First-principles data

r²SCAN+U predicts that trititanium pentaoxide [C2/m, No. 12] has a density of 4.13 g/cm³ and an energy above competing phases of 32 meV/atom. In the lab, it shows a density of 4.24 g/cm³ (monoclinic, theoretical density). r2SCAN gives MnV2Si6 [C222, No. 21] a density of 4.96 g/cm³, an energy above competing phases of 22 meV/atom, a cohesive energy of 4.86 eV/atom and a states at Fermi level of 0.24 per eV per atom. r²SCAN+rVV10 gives ScSbTe3 [R3m, No. 160] a density of 5.86 g/cm³, an energy above competing phases of 15 meV/atom and a cohesive energy of 3.67 eV/atom. r²SCAN+rVV10 predicts that InPdSb [F-43m, No. 216] has a density of 8.52 g/cm³, an energy above competing phases of 38 meV/atom, a cohesive energy of 3.69 eV/atom and a states at Fermi level of 0.31 per eV per atom. r²SCAN+U predicts that Sn3Mn2O8 [C2/m, No. 12] has a density of 5.83 g/cm³ and an energy above competing phases of 57 meV/atom. r²SCAN+U predicts that ZrMnSr2O6 [I4/m, No. 87] has a density of 5.60 g/cm³ and an energy above competing phases of -6 meV/atom. r²SCAN+rVV10 predicts that BeHgTe2 [I-42d, No. 122] has a density of 6.97 g/cm³, an energy above competing phases of 13 meV/atom and a cohesive energy of 2.71 eV/atom. r2SCAN predicts that alpha-zinc pyrovanadate has a density of 3.95 g/cm³, an energy above competing phases of -20 meV/atom and a cohesive energy of 5.17 eV/atom. r2SCAN gives HgGa2Se3 [Pmma] a density of 5.91 g/cm³, an energy above competing phases of 152 meV/atom and a cohesive energy of 2.72 eV/atom. r2SCAN gives Ga4CdAs4S [R3m, No. 160] a density of 5.17 g/cm³, an energy above competing phases of 7 meV/atom and a cohesive energy of 3.20 eV/atom. r²SCAN+U gives Pt3CoO6 [Cmmm, No. 65] a density of 10.99 g/cm³. r2SCAN predicts that Ni15Mn2Ca2 [R-3m, No. 166] has a density of 7.37 g/cm³, an energy above competing phases of 34 meV/atom, a cohesive energy of 4.33 eV/atom and a states at Fermi level of 0.94 per eV per atom.